compound	space group	system	theory	result
HfWC2	Pmm2	-	GGA-PBE	D(E) averaged from about 0.2 eV below to about 0.2 eV above EF 0.747 states/eV per atom; average Fermi velocity 2.982 10⁵ m/s
HfZr2Ti2N5	R-3m	+2% uniaxial strain along [0001]	GGA-PBEsol	D(E) averaged from about 0.2 eV below to about 0.2 eV above EF 0.360 states/eV per atom; energy relative to the unstrained structure 4.608 meV/atom; uniaxial tensile stress (negative in compression) 7.103 GPa